Q: What does ωB97M-V//ωB97X-D3(BJ) give for Br⁺ loss from the rearranged gas-phase WOBr4⁺ ion to give WOBr3 (remark: not checked against measurements)?
A: The dissociation energy at 0 K is 4.19 eV.